Computed values

When amorphous W–B–N (50 at.% W, 40 at.% B and 10 at.% N) is calculated with r2SCAN (remark: a learned potential made the glass; this method failed its lab check), the thermal conductivity (electron + phonon) at 100 K is 1.62 W/(m·K), the thermal conductivity (electron + phonon) at 150 K is 2.30 W/(m·K), the thermal conductivity (electron + phonon) at 200 K is 2.96 W/(m·K), the thermal conductivity (electron + phonon) at 250 K is 3.60 W/(m·K), the thermal conductivity (electron + phonon) at 400 K is 5.50 W/(m·K) and the thermal conductivity (electron + phonon) at 500 K is 6.80 W/(m·K).
When amorphous Mo–W (60 at.% Mo and 40 at.% W) is calculated with r2SCAN (remark: a learned potential made the glass; some cells are partly ordered; this method failed its lab check), the thermal conductivity (electron + phonon) at 600 K is 14.3 W/(m·K).
We ran r2SCAN on amorphous Mo0.44W0.06B0.4N0.1 (remark: a learned potential made the glass; this method failed its lab check) and found that its thermal conductivity (electron + phonon) at 600 K is 9.51 W/(m·K).
When amorphous Ta0.6Hf0.35N0.05 is calculated with r2SCAN (remark: a learned potential made the glass; some cells are partly ordered; this method failed its lab check), the thermal conductivity (electron + phonon) at 100 K is 1.90 W/(m·K), the thermal conductivity (electron + phonon) at 150 K is 2.68 W/(m·K), the thermal conductivity (electron + phonon) at 200 K is 3.45 W/(m·K), the thermal conductivity (electron + phonon) at 250 K is 4.21 W/(m·K), the thermal conductivity (electron + phonon) at 400 K is 6.55 W/(m·K) and the thermal conductivity (electron + phonon) at 500 K is 8.14 W/(m·K).